{"formula": "Ti2AsN", "sg": "R3m", "xc": "DFT-r2SCAN", "mean Bader charge (Ti) [e]": 1.54, "mean Bader charge (As) [e]": -1.19, "mean Bader charge (N) [e]": -1.89}